Computed values

Formula & Case & Functional & Remark & Mean bond distance of the stretching bonds [Å] & Bond-projected interatomic force constant in Cartesian coordinates [eV/Å²] \\
\hline
Pt(111) (clean) & band of the antisymmetric Pt-O stretch of O bonded to three Pt (2 modes per cell) at the reacting site after the step RuO4 → RuO3* + O*, 1.1 nm² cell & r2SCAN+rVV10 & the product may have lower forms & 2.033 & 8.2 \\